DFT results

Formula	Symmetry	Case	Functional	Result
Zr6N5	C2/m	-	r²SCAN	phonon-limited resistivity at 300 K along the most conductive direction (r2SCAN, with any spin-orbit correction) 38.21 μΩ-cm
NaTl-type NaIn	-	-	r²SCAN	phonon-limited resistivity at 300 K along the most conductive direction (r2SCAN, with any spin-orbit correction) 27.50 μΩ-cm
CaAg6Al6	Immm	-	r²SCAN	phonon-limited resistivity at 300 K along the most conductive direction (r2SCAN, with any spin-orbit correction) 13.06 μΩ-cm
beta-zirconium monosilicide	Cmcm	-	r²SCAN	phonon-limited resistivity at 300 K along the most conductive direction (r2SCAN, with any spin-orbit correction) 11.42 μΩ-cm
LaYIn6	P4/mmm	-	r²SCAN	phonon-limited resistivity at 300 K along the most conductive direction (r2SCAN, with any spin-orbit correction) 16.92 μΩ-cm; density × phonon-limited electrical resistivity at 300 K 125.5 μΩ cm g/cm³
Zr8N5	P-4m2	-	r²SCAN	phonon-limited resistivity at 300 K along the most conductive direction (r2SCAN, with any spin-orbit correction) 37.93 μΩ-cm
Ti4SiC2	P63/mmc	spin-orbit: if heavy	r²SCAN	phonon-limited resistivity at 300 K along the most conductive direction (r2SCAN, with any spin-orbit correction) 27.94 μΩ-cm; ρ_max/ρ_min over directions (r2SCAN, SOC-corrected where applicable) 3.75; Ziman resistivity ρe-ph at T = 77 K (r²SCAN plus SOC correction, if any) 3.64 μΩ-cm; temperature coefficient of the phonon-limited resistivity at 300 K (r2SCAN, with any spin-orbit correction) 0.418 % per K; Drude relaxation time at 300 K (r2SCAN, with any spin-orbit correction) 12.0 fs; unscreened plasma frequency (r2SCAN, spin-orbit corrected where applicable) 3.33 eV
WC-type ruthenium monoboride	-	-	r²SCAN	phonon-limited resistivity at 300 K along the most conductive direction (r2SCAN, with any spin-orbit correction) 4.98 μΩ-cm
Y2CuGaGe2	Pmm2	-	r²SCAN	phonon-limited resistivity at 300 K along the most conductive direction (r2SCAN, with any spin-orbit correction) 32.33 μΩ-cm
In5S7	C2/m	-	r²SCAN	phonon-limited resistivity at 300 K along the most conductive direction (r2SCAN, with any spin-orbit correction) 45.12 μΩ-cm
orthorhombic ruthenium diboride	-	-	r²SCAN	phonon-limited resistivity at 300 K along the most conductive direction (r2SCAN, with any spin-orbit correction) 23.01 μΩ-cm
Sc5S7	C2/m	-	r²SCAN	phonon-limited resistivity at 300 K along the most conductive direction (r2SCAN, with any spin-orbit correction) 37.09 μΩ-cm
Ti2CSe	P63/mmc	-	r²SCAN	phonon-limited resistivity at 300 K along the most conductive direction (r2SCAN, with any spin-orbit correction) 20.48 μΩ-cm
ErCu2Ga2	P4/nmm	-	r²SCAN	phonon-limited resistivity at 300 K along the most conductive direction (r2SCAN, with any spin-orbit correction) 14.71 μΩ-cm
Sc4AsS4	I4/m	-	r²SCAN	phonon-limited resistivity at 300 K along the most conductive direction (r2SCAN, with any spin-orbit correction) 33.97 μΩ-cm
VMo2C2	R-3m	-	r²SCAN	phonon-limited resistivity at 300 K along the most conductive direction (r2SCAN, with any spin-orbit correction) 24.31 μΩ-cm
La3CdO	Pm-3m	spin-orbit: if heavy	r²SCAN	phonon-limited resistivity at 300 K along the most conductive direction (r2SCAN, with any spin-orbit correction) 29.05 μΩ-cm; ρ_max/ρ_min over directions (r2SCAN, SOC-corrected where applicable) 1.00; Ziman resistivity ρe-ph at T = 77 K (r²SCAN plus SOC correction, if any) 5.95 μΩ-cm; temperature coefficient of the phonon-limited resistivity at 300 K (r2SCAN, with any spin-orbit correction) 0.349 % per K; Drude transport lifetime τtr at T = 300 K 9.0 fs; ħω_p (r²SCAN) 4.32 eV
Mg16InAl12	I-43m	-	r²SCAN	phonon-limited resistivity at 300 K along the most conductive direction (r2SCAN, with any spin-orbit correction) 16.06 μΩ-cm
Ca2CuNiN2	Pmmm	-	r²SCAN	phonon-limited resistivity at 300 K along the most conductive direction (r2SCAN, with any spin-orbit correction) 1.34 μΩ-cm
CaCu3Zn2	Cmmm	spin-orbit: if heavy	r²SCAN	phonon-limited resistivity at 300 K along the most conductive direction (r2SCAN, with any spin-orbit correction) 6.22 μΩ-cm; ρ_max/ρ_min over directions (r2SCAN, SOC-corrected where applicable) 1.72; Ziman resistivity ρe-ph at T = 77 K (r²SCAN plus SOC correction, if any) 1.47 μΩ-cm; temperature coefficient of the phonon-limited resistivity at 300 K (r2SCAN, with any spin-orbit correction) 0.355 % per K; Drude relaxation time at 300 K (r2SCAN, with any spin-orbit correction) 11.4 fs; unscreened plasma frequency (r2SCAN, spin-orbit corrected where applicable) 7.16 eV
Cu4Zn3Ga2	R-3m	-	r²SCAN	phonon-limited resistivity at 300 K along the most conductive direction (r2SCAN, with any spin-orbit correction) 6.53 μΩ-cm
Ru3Al2Si	Immm	spin-orbit: if heavy	r²SCAN	phonon-limited resistivity at 300 K along the most conductive direction (r2SCAN, with any spin-orbit correction) 7.60 μΩ-cm; ρ_max/ρ_min over directions (r2SCAN, SOC-corrected where applicable) 1.29; Ziman resistivity ρe-ph at T = 77 K (r²SCAN plus SOC correction, if any) 0.90 μΩ-cm; temperature coefficient of the phonon-limited resistivity at 300 K (r2SCAN, with any spin-orbit correction) 0.387 % per K; Drude relaxation time at 300 K (r2SCAN, with any spin-orbit correction) 14.4 fs; unscreened plasma frequency (r2SCAN, spin-orbit corrected where applicable) 6.40 eV
Ho4As3S	I4/mmm	-	r²SCAN	phonon-limited resistivity at 300 K along the most conductive direction (r2SCAN, with any spin-orbit correction) 17.80 μΩ-cm
Ag8Cd	I4/mmm	-	r²SCAN	phonon-limited resistivity at 300 K along the most conductive direction (r2SCAN, with any spin-orbit correction) 2.55 μΩ-cm
Rh8Zn5B4	Cmmm	-	r²SCAN	phonon-limited resistivity at 300 K along the most conductive direction (r2SCAN, with any spin-orbit correction) 8.88 μΩ-cm
Er2Mg2Ru	I4/mmm	-	r²SCAN	phonon-limited resistivity at 300 K along the most conductive direction (r2SCAN, with any spin-orbit correction) 9.14 μΩ-cm
V4GaC3	P63/mmc	-	r²SCAN	phonon-limited resistivity at 300 K along the most conductive direction (r2SCAN, with any spin-orbit correction) 25.18 μΩ-cm
Sc5GeS5	C2/m	-	r²SCAN	phonon-limited resistivity at 300 K along the most conductive direction (r2SCAN, with any spin-orbit correction) 23.44 μΩ-cm
Pd3Se4	R-3m	-	r²SCAN	phonon-limited resistivity at 300 K along the most conductive direction (r2SCAN, with any spin-orbit correction) 18.35 μΩ-cm
LaNi2Si2	I4/mmm	-	r²SCAN	phonon-limited resistivity at 300 K along the most conductive direction (r2SCAN, with any spin-orbit correction) 19.10 μΩ-cm
YZrPd6	P4/mmm	-	r²SCAN	phonon-limited resistivity at 300 K along the most conductive direction (r2SCAN, with any spin-orbit correction) 5.98 μΩ-cm
BaPd2P2	I4/mmm	-	r²SCAN	phonon-limited resistivity at 300 K along the most conductive direction (r2SCAN, with any spin-orbit correction) 48.00 μΩ-cm